Computed values

At the at 0 K, r2SCAN level, W3O6(BO3)2 (#1) shows a largest clamped Pockels coefficient r of 85.61 pm/V, a clamped n³r in the best direction of 852.0 pm/V and a largest clamped n³r over the permittivity along the field of 21.53 pm/V.

At the at 0 K, the Pockels tensor level, Pb3CdO4 (#176) shows a largest clamped Pockels coefficient r of 0.00 pm/V, a largest clamped n³r over the permittivity along the field of 0.00 pm/V and a clamped n³r in the best direction of 0.0 pm/V.

According to at 0 K, r2SCAN+rVV10, wurtzite MgTe (P63mc) has a largest clamped Pockels coefficient r of 0.65 pm/V, a clamped n³r in the best direction of 7.3 pm/V and a largest clamped n³r over the permittivity along the field of 0.97 pm/V.